DFT results

Q: What does r2SCAN (CP2K, on a learned potential's structure) give for the Cu Σ9(114) grain boundary (structure 2)?
A: The GB resistance-area product (RA) is 0.1055 fΩ m².